An atomically thin sheet of ordered Hf$_{0.5}$Zr$_{0.5}$S$_{2}$ (biaxially strained in plane by +2%) was studied in PBEsol, where its mean nearest-neighbour distance equals 2.550 angstrom, its distance between the outermost atomic planes equals 2.839 angstrom, its shortest S–X distance (X in the first shell) equals 2.544 angstrom and its maximum distance from S to its first-shell neighbors equals 2.566 angstrom.
InGa2As3 in P3m1 (+1.6% biaxial strain in the (10-10) plane, other dimensions held) was studied in PBEsol, where its mean nearest-neighbour distance equals 2.505 angstrom, its shortest As–X distance (X in the first shell) equals 2.475 angstrom and its maximum distance from As to its first-shell neighbors equals 2.666 angstrom.